PtLa₄SeS₂ (Imma) by HSE06 hybrid DFT -> calculated band gap 0.00 eV
CuLaO₃ (Pbcm), (010) face, 12.6 Å film by r2SCAN meta-GGA -> calculated band gap 0.85 eV
rutile MoO₂, (101) face, 7.8 Å film by r2SCAN meta-GGA (remark: doubtful) -> calculated band gap 0.00 eV
NiNbHfSi₂ (C2/m), (010) face, 5.7 Å film by HSE06 hybrid DFT -> calculated band gap 0.00 eV
V₃C (Pmmn), (100) face, 8.3 Å film by r2SCAN meta-GGA -> calculated band gap 0.00 eV
IrCo, (010) film, about 8 Å thick ({0001} on the underlying hexagonal axes), with Pt for the outermost Co by PBEsol+DMFT -> calculated band gap 0.00 eV
InBN2 (I-42d), (110) surface, 7.9 Å film by r2SCAN meta-GGA -> calculated band gap 1.02 eV
Ru2CoNi (P-6m2), (11-20) surface, 3.9 Å film by HSE06 hybrid DFT -> calculated band gap 0.00 eV
NbB (I4₁/amd) by HSE06 hybrid DFT -> calculated band gap 0.00 eV [expt.: NbB (B_f, Cmcm): band gap = 0 eV (a metal, no gap)]
VY₂AsO₈ (I-4m2), (100) face, 3.5 Å film by GGA-PBEsol -> calculated band gap 3.62 eV
SrCaPtAl (R3m), (11-20) surface, 8.6 Å film by r2SCAN meta-GGA -> calculated band gap 0.00 eV
Y2InN (Cmcm), (001) surface, 4.8 Å film by HSEsol -> calculated band gap 0.00 eV
IrLi₄O₅ (I4/m), (110) face, 9.4 Å film by HSE06 hybrid DFT -> calculated band gap 0.00 eV
CuZnBi (Cmcm), sheet, 1 layer by rVV10 -> calculated band gap 0.00 eV
Al₂InNi₃ (P4/mmm), (110) face, 6.2 Å film by GAM -> calculated band gap 0.00 eV
Ca₂NH (Fd-3m) by HSE12s -> calculated band gap 2.41 eV
SnCd₂SiAs₄ (I-4), (100) face, 12.0 Å film by r2SCAN meta-GGA -> calculated band gap 0.95 eV
AlY₃N (Cmcm), (110) face, 10.2 Å film by DFT-LDA -> calculated band gap 0.00 eV
In₄AuTi₅ (P4/mmm), (110) face, 8.3 Å film by HSE06 hybrid DFT -> calculated band gap 0.00 eV
RhAsP (P21/c) by HSEsol -> calculated band gap 0.89 eV
SnZr₂La (Cmcm), (001) face, 8.8 Å film by HISS -> calculated band gap 0.00 eV
PbTe₃ (P4/nmm), (100) face, 8.9 Å film by r2SCAN meta-GGA -> calculated band gap 0.00 eV
Nb3SnC (Cmcm) by GGA-PBEsol -> calculated band gap 0.00 eV
Cd₆SSe₅ (P31m) by HSE06 hybrid DFT -> calculated band gap 1.66 eV